DFT results

Si₅C₃Sn₂ (Cm)
functional: DFT (r2SCAN)
mean C–neighbor distance (4 nearest neighbors): 2.084 angstrom

GeCSi6 (Cmm2)
functional: DFT (r2SCAN)
mean C–neighbor distance (4 nearest neighbors): 2.039 angstrom